Calculated properties

## bare Ni(111) substrate, ordered monolayer of the thiol C11H24OS (R-SH → RS* + ½ H2, R = 11-hydroxyundecyl), coverage 3.85 molecules nm⁻², 1 per surface cell
r²SCAN+rVV10 on rev-vdW-DF2 geometries results
remark: not checked against measurements; uncertain by about 0.2 μB
change in spin moment of the ferromagnetic slab upon adsorption: -0.2 μB per molecule